Simulation summary

When a neutral S atom on Si's site in H-covered Si(111) (1.15 nm² cell) is calculated with RPBE//r²SCAN+rVV10 (remark: r2SCAN+rVV10 missed its lab check; the dopant has lost some of that site's bonds), the segregation energy from the eighth atomic layer to the top atomic layer (negative if favourable) is -0.28 eV and the energy of segregation from the 8th to the 4th atomic layer (negative when favoured) is 0.02 eV.